DFT results

With r2SCAN, we obtain for the Ti2Ta3Mo4 (11-20) surface [P-3m1] a surface energy σ of 2.5 J/m2.

Calculations on In5As3S3 [Cm] with r2SCAN+rVV10 yield an atomic volume of 27 Å³/atom.

Calculations on Hf4Bi3Te [Pmmn] with r2SCAN yield an enthalpy of formation of -0.4 eV atom⁻¹.

Calculations on La2Y2O [P4/mmm] with r2SCAN yield a calculated band-gap energy of 0.0 eV.